First-principles data

With r2SCAN meta-GGA, we obtain for CuWN2 (space group P63/mmc) a formation energy from the elements of -0.20 eV per atom.

Calculations on ordered TiGe0.5Si1.5 (space group Pmma, #51) with r2SCAN meta-GGA yield a formation energy from the elements of -0.51 eV per atom.

With r2SCAN meta-GGA, we obtain for Sc8As3Se4 (space group C2/m, #12) a formation energy from the elements of -1.61 eV per atom.

With r2SCAN meta-GGA, we obtain for Ti5CuAu2 (space group P4/mmm) a formation energy from the elements of -0.20 eV per atom.

With r2SCAN meta-GGA, we obtain for K3BaTa2W2O12 (space group Pn-3m, #224) a formation energy from the elements of -2.69 eV per atom.

With r2SCAN+rVV10, we obtain for Cs3Ba2Nb2O8 (space group Cmcm, #63) a formation energy from the elements of -2.70 eV per atom.

With r2SCAN meta-GGA, we obtain for TbNi2P (space group Pnma, #62) a formation energy from the elements of -0.86 eV per atom.

Calculations on HgMo3Te6 (space group R3m, #160) with r2SCAN+rVV10 yield a formation energy from the elements of -0.26 eV per atom.

Calculations on Fe3InTe3 (space group P21/m) with r2SCAN meta-GGA yield a formation energy from the elements of -0.09 eV per atom.

Calculations on BaAg2SiSe3S (space group Cm) with r2SCAN meta-GGA yield a formation energy from the elements of -0.96 eV per atom.

With r2SCAN meta-GGA, we obtain for Ni4GeB (space group Pnma) a formation energy from the elements of -0.26 eV per atom.

Calculations on Hf21TlGe2C14Sb12 (space group R-3, #148) with r2SCAN meta-GGA yield a formation energy from the elements of -0.78 eV per atom.

Calculations on Cd2Zn2PSe2Br (space group Pc) with r2SCAN+rVV10 yield a formation energy from the elements of -0.63 eV per atom.

With r2SCAN meta-GGA, we obtain for Hf3Si3As2Te (space group C2/m, #12) a formation energy from the elements of -0.73 eV per atom.

With r2SCAN meta-GGA, we obtain for Hf2BN (space group P63/mmc, #194) a formation energy from the elements of -1.37 eV per atom.

With r2SCAN meta-GGA, we obtain for Li4MgGa2SnO8 (space group P43) a formation energy from the elements of -2.21 eV per atom.

Calculations on K2VSbSe2S3 (space group Ama2, #40) with r2SCAN+rVV10 yield a formation energy from the elements of -0.97 eV per atom.

In the lab, NiBi (P63/mmc) shows a formation enthalpy of -1.85 kcal/mol (298 K). Calculations on nickel bismuthide (space group Cmcm, #63) with r2SCAN meta-GGA yield a formation energy from the elements of 0.14 eV per atom.

Calculations on Hf26Co (space group I23, #197) with r2SCAN meta-GGA yield a formation energy from the elements of 0.06 eV per atom.

Calculations on beryllium diphosphide (space group I41/amd, #141) with r2SCAN+rVV10 yield a formation energy from the elements of -0.34 eV per atom.

With r2SCAN+rVV10, we obtain for RbInO2 (space group P3121, #152) a formation energy from the elements of -1.65 eV per atom.

With r2SCAN meta-GGA, we obtain for RbTa22Nb4S4 (space group P4/mmm, #123) a formation energy from the elements of -0.34 eV per atom.

Calculations on Zr3Ir3SiP2 (space group P-62m, #189) with r2SCAN meta-GGA yield a formation energy from the elements of -1.23 eV per atom.

With r2SCAN meta-GGA, we obtain for HgCd2BeO4 (space group Pmn21, #31) a formation energy from the elements of -1.35 eV per atom.